Simulation summary

Zn2Fe2O5 [P63/mmc] by r2SCAN+U -> gain of the lowest order found, collinear or not, over the try's own 16.1 meV per magnetic atom, gain of a non-collinear order with the crystal held 16.9 meV per magnetic atom, angle between the nearest spins that lie on no one line 120 °, gain of a non-collinear order over the lowest collinear one 15.4 meV per magnetic atom, lead of the lowest order, collinear or not, over parallel spins 165 meV per magnetic atom, magnetisation with spins free to turn 0.00 T
NiInGaS4 [P3m1] by r²SCAN -> gain of the lowest order found, collinear or not, over the try's own 12.3 meV per magnetic atom, gain of a non-collinear order with the crystal held 1.0 meV per magnetic atom, gain of a non-collinear order over the lowest collinear one 0.0 meV per magnetic atom, gain of a non-coplanar order over the lowest flat or collinear one 0.0 meV per magnetic atom, lead of the lowest order, collinear or not, over parallel spins 13 meV per magnetic atom, magnetisation with spins free to turn 0.00 T